Formula  Space group  Functional  Calculated band gap [eV]  measured
ordered In0.5Ga0.5As  P4/mmm  HSE  0.00  In0.5Ga0.5As (alloy, F-43m): band gap = 0.72 eV (polycrystal, 300 K, direct, n = 5e16 to 2.5e18 cm-3, photoconductivity)